Computed values

TlCuZrTeS<sub>2</sub> (space group Cmcm, no. 63) by r2SCAN+rVV10 -> average Tl Bader charge 0.63 e, average Cu Bader charge 0.29 e, average Zr Bader charge 2.03 e, average Te Bader charge -0.75 e, average S Bader charge -1.10 e
NaInHfF<sub>6</sub> (space group P-31c, no. 163) by r2SCAN with spin–orbit coupling -> valence-band spin-splitting energy 0.00 meV, VB spin-splitting coefficient α 0.00 eV Å, SOC-induced conduction-band spin splitting 0.00 meV, conduction-band spin-splitting coefficient α 0.00 eV Å
ThNi<sub>2</sub>B<sub>2</sub>C (space group I4/mmm, no. 139) by r²SCAN -> Drude plasma energy ħΩ_p 5.09 eV, rms band velocity at the Fermi level 4.60 ×10⁵ m/s, ρλ 9.07 ×10⁻¹⁶ Ω m², plasma frequency along the direction where it is lowest 4.45 eV, highest plasma frequency ω<sub>p</sub> in any direction 5.38 eV, product of resistivity and electron mean free path along the most favourable axis 8.09 ×10⁻¹⁶ Ω m²
C6H6ClN (space group Pnma) by r2SCAN+rVV10 -> electron band mass 0.99 m_0
C2H7IN6 (space group Pna21) by r2SCAN+rVV10 -> closest H–N contact distance 1.02 Å, closest C–H contact distance 1.09 Å, N–N nearest-neighbor distance 1.27 Å, closest C–N contact distance 1.31 Å, closest H–I contact distance 2.51 Å
Ba<sub>2</sub>Pd<sub>2</sub>Zn<sub>15</sub> (space group R-3m, no. 166) by r²SCAN -> imaginary dielectric function ε<sub>2</sub> (interband only) at 3 eV 11, imaginary dielectric function ε<sub>2</sub> (interband only) at 5 eV 4.8
Pr<sub>3</sub>NbO<sub>4</sub>Cl<sub>6</sub> (space group P6<sub>3</sub>/m, no. 176) by r²SCAN -> ρ 4.64 g cm⁻³
Y<sub>3</sub>ScO<sub>6</sub> (space group R-3, no. 148) by GW (G0W0 from r2SCAN) -> calculated bandgap 6.8 eV
Sc<sub>2</sub>Zr (space group R32, no. 155) by r²SCAN -> imaginary dielectric function ε<sub>2</sub> (interband only) at 3 eV 13, imaginary dielectric function ε<sub>2</sub> (interband only) at 5 eV 5.0
SrCaTi<sub>2</sub>O<sub>6</sub> (space group Cmcm, no. 63) by r²SCAN -> average Sr Bader charge 1.61 e, average Ca Bader charge 1.62 e, average Ti Bader charge 2.34 e, average O Bader charge -1.32 e
Zr<sub>8</sub>O<sub>3</sub>N<sub>2</sub> (space group C2/m, no. 12) by r²SCAN -> ρλ figure of merit along the worst transport axis 52.6 ×10⁻¹⁶ Ω m²
MnFeZn<sub>6</sub> (space group P4/mmm, no. 123) by r²SCAN -> real part of the dielectric function at 633 nm -1.6, imaginary part of the dielectric function at 633 nm 15